crystal  symmetry  case  theory  result  measured
In2SSeTe  R3m  on the lattice of Sb2SSeTe  DFT (LDA)  density of states within about 0.2 eV of the Fermi energy 0.234 states/eV per atom  -
CoAg₂Cu  Pmm2, orthorhombic  (001) biaxial strain, ε = -1.5%  DFT-PBEsol  density of states within about 0.2 eV of the Fermi energy 0.919 states/eV per atom; electron spin polarization in an energy window around E_F -65.50 %; largest local spin magnetic moment μ_spin 1.619 μB; E(ε) − E(0) 3.995 meV per atom; mean biaxial stress (tension positive) -3.031 GPa  -
PdFe  Pm-3m  on the lattice of CoFe  DFT-r2SCAN  density of states within about 0.2 eV of the Fermi energy 0.942 states/eV per atom; mean magnitude of the group velocity on the Fermi surface 3.945 10⁵ m/s; electron spin polarization in an energy window around E_F -81.46 %; largest local spin magnetic moment μ_spin 3.060 μB  unstrained PdFe (CuAuI type, P4/mmm): ordered moment 2.85 μB (for Fe)
Y2Pd2Pb  P4/mbm  on the lattice of Lu2Pd2Pb  DFT-r2SCAN  density of states within about 0.2 eV of the Fermi energy 0.510 states/eV per atom  -
CoAl₇  Pmmm, orthorhombic  (001) biaxial strain, ε = +1.5%  DFT-r2SCAN  density of states within about 0.2 eV of the Fermi energy 0.334 states/eV per atom  -
Ta₄VC₅  C2/m, monoclinic  -  DFT-r2SCAN  density of states within about 0.2 eV of the Fermi energy 0.327 states/eV per atom  -
CaPd2Ge2  I4/mmm  -  DFT-r2SCAN  density of states within about 0.2 eV of the Fermi energy 0.481 states/eV per atom  -
TaMoCo₄  F4̄3m, cubic  -  DFT-PBEsol  density of states within about 0.2 eV of the Fermi energy 1.725 states/eV per atom  -